Computed values

crystal, system, functional, remark, ionization energy [eV]
CdSnI4, sheet, DFT-PBE, -, 5.8
SnO, 2D sheet, DFT (LDA), -, 5.8
Hf4SeS3Te4, "sheet, +2% biaxial strain in its plane", DFT (r2SCAN), doubtful, 4.8
BiSbSe3, "2D sheet, +1% in-plane biaxial strain", DFT (r2SCAN), doubtful, 5.9
GeBiSbTe4, 2D sheet, PW91, -, 5.1
Mo3S4Se2, 2D sheet, DFT-PBE, doubtful, 5.9
WMoS4, "sheet, -0.75% uniaxial strain in its plane, at right angles to a shortest lattice vector", DFT (LDA), -, 6.1
CdSn3O4, "2D sheet, uniaxially strained in-plane by +2%, normal to a shortest lattice vector", DFT (LDA), doubtful, 4.5
InSe, 2D sheet, DFT-PBE, -, 5.9
WS2, 2D sheet, DFT-PBEsol, -, 5.7
WTe2, "sheet, -1.6% uniaxial strain in its plane, at right angles to a shortest lattice vector", HSE06@PBE, "doubtful: the step to a band edge, which was taken from another method's bands, may not hold here", 4.8
SnS2, sheet, rSCAN, -, 7.2